Computed values

CdCuO2 (P4/mmm) by LDA => density 7.902 g cm⁻³, mean nearest-neighbor separation 2.029 angstrom, a-axis length 3.791 angstrom, lattice constant c 3.040 angstrom, average distance from the Cd site to its 8 nearest neighbors 2.430 angstrom
PtFeCo3Ni3 (No. 99) by PBE => density 10.70 g cm⁻³, mean nearest-neighbor separation 2.516 angstrom, a-axis length 3.598 angstrom, lattice constant c 7.239 angstrom, average distance from the Pt site to its 12 nearest neighbors 2.577 angstrom